DFT results

| Compound | System | Functional | Total spin population on the Hf atoms [electrons] | Total spin population on the O atoms [electrons] |
|---|---|---|---|---|
| monoclinic HfO2 | V_O–V_O center, S = 1/2 center of charge -1 and roughly Ci (inversion) symmetry, on one O site coordinated by 4 Hf at 2.20 Å on average and another by 4 Hf at 2.20 Å on average | r2SCAN on HSE06 geometries | 0.75 | 0.25 |